DFT results

compound & space group & case & functional & remark & result \\
\hline
trigonal Cd3SSeTe & P3m1 & - & DFT (PBE) & - & Voigt–Reuss–Hill shear modulus 14.19 GPa; Young's modulus E in the Hill approximation 38.35 GPa; second-order elastic constant C$_{11}$ 65.33 GPa; second-order elastic constant C$_{12}$ 33.38 GPa; second-order elastic constant C$_{13}$ 29.14 GPa; second-order elastic constant C$_{33}$ 72.49 GPa \\
monoclinic NaP$_2$BiSe$_6$ & P2$_1$, no. 4 & - & revPBE+D3(BJ) & doubtful: the k-points may have missed a band edge, or a crossing of bands & theoretical minimum vertical band gap 1.882 eV \\
hexagonal ordered GaTe$_{0.5}$Se$_{0.5}$ & P-6m2, no. 187 & [11-20] axis strained uniaxially by -0.8% & SevenNet-0+D3(BJ) (machine-learned potential) & - & ΔE vs. the undeformed cell 0.259 meV per atom; uniaxial stress (+ tensile, − compressive) -0.386 GPa \\
BaSnHf2O6 & P4/mmm & at 5 GPa & DFT (PBE) & - & unit-cell parameter a 4.140 angstrom; length of lattice vector c 8.274 angstrom; density 8.304 g/cm^3; nearest-neighbor distance averaged over all atoms 2.235 angstrom; average Sn-site bond length (12 nearest neighbors) 2.920 angstrom \\
GaAlNAs & P3m1 & -3% biaxial strain in the (0001) plane & DFT (PBEsol) & - & strain along the (0001) plane normal 1.831 % \\
tetragonal ordered Hf$_{0.25}$Zr$_{0.25}$Ti$_{0.5}$Se$_2$ & P422, no. 89 & - & MACE-MPA-0 (machine-learned potential) & - & E$_f$ -0.93 eV atom⁻¹ \\
LuYPCl & R3m & - & SevenNet-0 (machine-learned potential) & - & E$_f$ -1.62 eV atom⁻¹ \\
ScGe2SbTe5 & P3m1 & - & rev-vdW-DF2 & - & unit-cell parameter a 4.215 angstrom; length of lattice vector c 17.06 angstrom; density 6.009 g/cm^3; nearest-neighbor distance averaged over all atoms 2.932 angstrom; shortest Sb–neighbor distance in the first coordination shell 2.974 angstrom; largest Sb–ligand distance in the first coordination shell 3.259 angstrom \\